Computed values

formula  symmetry  system  method  remark  result
BaSr2F6  I4/mmm  Li_Sr defect  r²SCAN with HSE06 band edges  further charges may be stable  zero phonon line (electron capture at charge 0) 5.91 eV; relaxation energy (electron capture at charge 0) 2.88 eV; mean phonon energy (electron capture at charge 0) 44 meV; lower bound on the Huang Rhys factor (electron capture at charge 0) 64.8; classical barrier to nonradiative capture (electron capture at charge 0) 0.80 eV; emission peak if radiative (electron capture at charge 0) 3.03 eV
wurtzite indium arsenide  -  -  r²SCAN+rVV10  -  nearest neighbours (In–As) 2.63 Å
ordered W0.25Mo0.75  Cmcm  (001) surface plane, terminated by WMo3 over WMo3  r2SCAN  -  tensile surface stress averaged over directions 3.2 N/m
ZnTaO3F  P-1  Vac_F defect  r²SCAN with HSE06 band edges  further charges may be stable  transition level above valence band (+1/-1) 4.59 eV; transition level below conduction band (+1/-1) 1.38 eV